HSE06 + spin-orbit coupling run on BaGa4O7 (barium gallium oxide) (P6_3/m), conduction-band electrons finished: Seebeck coefficient at 900 K (doping 1e+18 per cm³) = -493 μV/K, Seebeck coefficient at 900 K (doping 1e+19 per cm³) = -298 μV/K, Seebeck coefficient at 900 K (doping 1e+20 per cm³) = -125 μV/K
HSE06 + spin-orbit coupling run on zircon LuVO4, conduction-band electrons finished: Seebeck coefficient at 900 K (doping 1e+18 per cm³) = -656 μV/K, Seebeck coefficient at 900 K (doping 1e+19 per cm³) = -458 μV/K, Seebeck coefficient at 900 K (doping 1e+20 per cm³) = -264 μV/K, Seebeck coefficient at 900 K (doping 1e+21 per cm³) = -100 μV/K